Simulation summary

formula, symmetry, case, theory, electron affinity [eV]
orthorhombic ZnTa2O6 (zinc tantalum oxide), "Imm2, No. 44", "(100) facet, 5.6 Å thick film", HSE06 hybrid DFT, 2.46